DFT-r2SCAN predicts that As on Ge's site next to C on Ge's site in diamond-cubic Ge (Fd-3m) (at the measured lattice, charge -1, C3v symmetry, atom: the defect's C, with 3 Ge as neighbours) (remark: the cell may be too small; may depend on the cell's size and k-points) has an on-site force constant along the stiffest axis (all other atoms fixed) of 18.3 eV/Å², an on-site force constant along the intermediate principal axis (all other atoms fixed) of 18.2 eV/Å² and a minimum principal value of the onsite force-constant tensor Φii (all other atoms clamped) of 1.54 eV/Å².

DFT-r2SCAN predicts that an O_{As}-Si_{As} pair in zinc-blende gallium arsenide (charge 0, Cs symmetry, atom: the defect's Si, with 4 Ga as neighbours) has an on-site force constant along the stiffest axis (all other atoms fixed) of 14.5 eV/Å², an on-site force constant along the intermediate principal axis (all other atoms fixed) of 13.6 eV/Å² and a minimum principal value of the onsite force-constant tensor Φii (all other atoms clamped) of 9.87 eV/Å².

DFT-r2SCAN gives a v_{Sc}-Hᵢ pair in cubic scandium oxide (Ia-3) (charge -2, C1 symmetry, atom: the defect's H, with 1 O as neighbours) an on-site force constant along the stiffest axis (all other atoms fixed) of 40.4 eV/Å², an on-site force constant along the intermediate principal axis (all other atoms fixed) of 3.02 eV/Å², a minimum principal value of the onsite force-constant tensor Φii (all other atoms clamped) of 1.75 eV/Å² and a harmonic ZPE(H) − ZPE(D) of 86 meV.

DFT-r2SCAN gives a C_{N}-S_{N} pair in wurtzite aluminum nitride (charge +1, Cs symmetry, atom: the defect's C, with 4 Al as neighbours) an on-site force constant along the stiffest axis (all other atoms fixed) of 23.7 eV/Å², an on-site force constant along the intermediate principal axis (all other atoms fixed) of 22.7 eV/Å² and a minimum principal value of the onsite force-constant tensor Φii (all other atoms clamped) of 13.9 eV/Å².

DFT-r2SCAN gives Cl_{C} in 4H-silicon carbide (P6₃mc) (4H polytype, charge +1, Cs symmetry, atom: the defect's Cl, with 4 Si as neighbours) (remark: the ground state's spin is unsure) an on-site force constant along the stiffest axis (all other atoms fixed) of 11.4 eV/Å², an on-site force constant along the intermediate principal axis (all other atoms fixed) of 11.0 eV/Å² and a minimum principal value of the onsite force-constant tensor Φii (all other atoms clamped) of 8.95 eV/Å².